DFT results

formula; method; remark; reaction enthalpy at 298 K [eV]
reaction 2/3 AlH3(N(CH3)3)(g) + 1/2 [CoCl2]2(g) → Co(s) + 2/3 AlCl3(g) + 2/3 N(CH3)3(g) + H2(g); ωB97M(2) with measured sublimation enthalpies; the same calculation in ωB97M-V missed its lab check; -2.12
reaction Ni(EtCp)2(g) + 6 SiH2Cl2(g) → NiSi2(s) + 2 cyclo[C(CCH2)CHCHCHCH](g) + 4 SiHCl3(g) + 7 H2(g); ωB97M-V with measured sublimation enthalpies and rev-vdW-DF2's formation energy of the solid; this method missed its lab check; 3.67
reaction IrCp(CO)2(g) + 25/2 O3(g) → Ir(s) + 5 CO2(g) + 2 CO(g) + 25/2 O2(g) + 5/2 H2O(g); ωB97M(2) with measured sublimation enthalpies; the same calculation in ωB97M-V missed its lab check; -49.19
reaction TaCp(CO)4(g) + 4 SiH2I2(g) → TaSi2(s) + 2 SiI4(g) + 5/2 C2H4(g) + 4 CO(g) + 3/2 H2(g); ωB97M(2) with measured sublimation enthalpies and rev-vdW-DF2's formation energy of the solid; the same calculation in ωB97M-V missed its lab check; 1.22
reaction NbBr5(g) + 2 SiCl4(g) + 13/2 H2(g) → NbSi2(s) + 5 HBr(g) + 8 HCl(g); ωB97M-V with measured sublimation enthalpies and rev-vdW-DF2's formation energy of the solid; this method missed its lab check; 6.58
reaction 1/2 [RhCl3]2(g) + 1/2 B2H6(g) → Rh(s) + BCl3(g) + 3/2 H2(g); ωB97M(2) with measured sublimation enthalpies; the same calculation in ωB97M-V missed its lab check; -3.69
reaction MoHCp(CO)3(g) + 1/4 CH3CH(CH3)OH(g) → Mo(s) + 1/4 CH3C(CH3)O(g) + 13/8 CH2CHCCH(g) + 3/2 CO2(g); ωB97M-V with measured sublimation enthalpies; this method missed its lab check; 2.11
reaction Ni(CH2CHCH2)2(g) + 3 Al(CH3)3(g) → NiAl3(s) + 15/2 C2H2(g) + 11 H2(g); ωB97M(2) with measured sublimation enthalpies and rev-vdW-DF2's formation energy of the solid; the same calculation in ωB97M-V missed its lab check; 17.93
the reaction Mo(N(CH3)2)4(g) + 6 SiH2Cl2(g) → MoSi2(s) + 4 SiHCl3(g) + 4 CH3NCH2(g) + 6 H2(g); CCSD(T) with measured sublimation enthalpies and rev-vdW-DF2's formation energy of the solid; -; -0.17
reaction Ti(CH3CH(CH3)O)4(g) + 2 Al(N(CH3)2)3(g) → TiAl2(s) + 4 CH3CHCH2(g) + 2 CH3NCH2(g) + 4 HCN(g) + 4 CO(g) + 13 H2(g); ωB97M(2) with measured sublimation enthalpies and rev-vdW-DF2's formation energy of the solid; the same calculation in ωB97M-V missed its lab check; 21.28
reaction 3 Mo(CO)6(g) + 2 Si2Cl6(g) → Mo3Si(s) + 3 SiCl4(g) + 18 CO(g); ωB97M-V with measured sublimation enthalpies and rev-vdW-DF2's formation energy of the solid; this method missed its lab check; 4.81
reaction 1/2 [RuF5]2(g) + 5/3 SiH3CH3(g) → Ru(s) + 5/3 SiF3CH3(g) + 5/2 H2(g); ωB97M(2) with measured sublimation enthalpies; the same calculation in ωB97M-V missed its lab check; -11.58
reaction 2 NiCp2(g) + 1/2 Si2Cl6(g) + 7/2 H2(g) → Ni2Si(s) + 4 CpH(g) + 3 HCl(g); ωB97M-V with measured sublimation enthalpies and rev-vdW-DF2's formation energy of the solid; this method missed its lab check; -1.00
reaction 3 Rh(CH2CHCH2)3(g) + 4 SiH3CH3(g) → Rh3Si4(s) + 31/3 CH3CHCH2(g) + 7/2 H2(g); ωB97M-V with measured sublimation enthalpies and rev-vdW-DF2's formation energy of the solid; this method missed its lab check; -10.33
the reaction Ni(CH2CHCH2)Cp(g) + SiH3CH3(g) → NiSi(s) + 9/5 CpH(g) + 13/5 H2(g); CCSD(T) with measured sublimation enthalpies and rev-vdW-DF2's formation energy of the solid; -; -0.26
reaction TiBr4(g) + SiCl4(g) + 4 H2(g) → TiSi(s) + 4 HBr(g) + 4 HCl(g); ωB97M(2) with measured sublimation enthalpies and rev-vdW-DF2's formation energy of the solid; the same calculation in ωB97M-V missed its lab check; 5.78